DFT results

r2SCAN run on MnCo4Ge6 (P-3m1) finished: volume = 14 Å³/atom
PBEsol run on LaPd6Sn4 (P-6m2) finished: formation energy = -0.7 eV/atom